First-principles data

TaNbN2 (C2), -2.4% uniaxial strain along [100]
functional: GGA-PBE
remark: doubtful
mean electron effective mass: 0.48 electron masses

Mg4GeSiO8 (P3m1), uniaxial ε_[0001] = +1.6%, ε⊥ = 0
functional: GGA-PBEsol
mean electron effective mass: 0.40 electron masses

WVC2 (Pmm2)
functional: PET-OMAD-S (machine-learned potential)
formation energy: -0.3 eV per atom

Fe2S3 (R-3c)
functional: PET-MAD-S 1.6 (machine-learned potential)
volume: 14 Å³ per atom

cubic PbHfO3 (Pm-3m)
functional: GGA-PBE
shear modulus (Hill average): 87.45 GPa
Young's modulus (Hill average): 223.3 GPa
elastic constant C11: 321.5 GPa
elastic constant C12: 89.05 GPa
elastic constant C44: 72.20 GPa

Nb3Ta3PtAl (R3), +1.5% biaxial strain parallel to (0001)
functional: r2SCAN meta-GGA
density of states within about 0.2 eV of the Fermi level: 1.209 states/eV per atom
energy relative to the unstrained cell: 6.913 meV/atom
mean in-plane stress, positive in tension: 4.339 GPa

Al2NP (P-4m2), +0.8% biaxial strain parallel to (110)
functional: GGA-PBEsol
energy relative to the unstrained cell: 1.083 meV/atom
mean in-plane stress, positive in tension: 1.500 GPa

BaSnRu2O6 (P4/mmm)
functional: SevenNet-l3i5 (machine-learned potential)
formation energy: -1.3 eV per atom

Li8BaSrB4O12 (Cmmm)
functional: SCAN
remark: doubtful: it includes the strain energy of another functional's geometry
formation energy: -2.6 eV per atom

Mg2Ni3P (R-3m), uniaxial [0001] strain of +1%
functional: GGA-PBE
density of states within about 0.2 eV of the Fermi level: 0.524 states/eV per atom
energy relative to the unstrained cell: 0.877 meV/atom
uniaxial stress, positive in tension: 2.272 GPa

Ni3Cu4 (C2/m), +0.5% uniaxial strain along [010]
functional: GGA-PBEsol
largest spin moment on one atom: 0.116 μB
energy relative to the unstrained cell: 0.121 meV/atom
uniaxial stress, positive in tension: 0.984 GPa

WMo (Cmmm), -2% biaxial strain in the (001) plane
functional: GGA-PBE
energy relative to the unstrained cell: 19.15 meV/atom
mean in-plane stress, positive in tension: -10.13 GPa

GeCSi6 (R3)
functional: r2SCAN meta-GGA
volume: 16 Å³ per atom

HfNbN2 (P4/mmm)
functional: SCAN
density of states within about 0.2 eV of the Fermi level: 0.409 states/eV per atom
mean Fermi velocity: 8.920 10⁵ m/s

MgLu2C2 (P-3m1)
functional: GGA-PBE
formation energy: 0.0 eV per atom

NbMo2Se4 (C2/m), uniaxial [001] strain of +1%
functional: SevenNet-l3i5 (machine-learned potential)
energy relative to the unstrained cell: 0.159 meV/atom
uniaxial stress, positive in tension: 0.232 GPa

SnSi4Ge5 (R3m)
functional: AM05
remark: doubtful: it includes the strain energy of another functional's geometry
formation energy: 0.1 eV per atom

anti-Ruddlesden–Popper Ca4As2O, uniaxial [001] strain of +2%
functional: GGA-PBEsol
volume: 22 Å³ per atom

ordered AlP0.5As0.5 (R3m), +1% biaxial strain parallel to (0001)
functional: AM05
calculated smallest direct gap: 2.032 eV

MoReTe4 (Cm)
functional: r2SCAN+rVV10
density of states within about 0.2 eV of the Fermi level: 0.383 states/eV per atom

Sr2TiBiO6 (P4/mmm)
functional: SevenNet-0 (machine-learned potential)
volume: 14 Å³ per atom

Bi2RuAlO6 (P4/mmm)
functional: r2SCAN meta-GGA
remark: doubtful: it includes the strain energy of another functional's geometry
formation energy: -1.5 eV per atom

SrSbFeMnO6 (R3)
functional: TPSS
net magnetic moment: 0.4 μB per atom

NaZn2 (P6/mmm)
functional: GGA-PBEsol
volume: 18 Å³ per atom

CoAgAl2 (P4/mmm)
functional: WC
volume: 14 Å³ per atom

CSi5 (P3m1)
functional: GGA-PBE
elastic constant C33: 257.2 GPa
elastic constant C44: 61.39 GPa
Poisson's ratio (Hill average): 0.238
Vickers hardness (empirical estimate): 9.389 GPa
longitudinal speed of sound in a polycrystal: 8.535 km/s
transverse speed of sound in a polycrystal: 5.003 km/s

In2GaAlP4 (R3m)
functional: SCAN
remark: doubtful: it includes the strain energy of another functional's geometry
formation energy: -0.4 eV per atom

SiSe2 (C2)
functional: PBE+D3
remark: doubtful
mean electron effective mass: 0.52 electron masses

SnZrS2Se2 (P-3m1)
functional: PBE+D3(BJ)
remark: doubtful: the gap is so narrow that the bands may be crossed or inverted
calculated band gap: 0.0 eV

Co2PtPd2Si5 (P4mm)
functional: GGA-PBEsol
density of states within about 0.2 eV of the Fermi level: 0.502 states/eV per atom

In3GaSe3S (P3m1), uniaxial ε_[11-20] = +2.4%, ε⊥ = 0
functional: PBE+D3(BJ)
calculated smallest direct gap: 0.228 eV

YNbCoAu (Amm2), under an applied pressure of 6 GPa
functional: GGA-PBEsol
volume: 17 Å³ per atom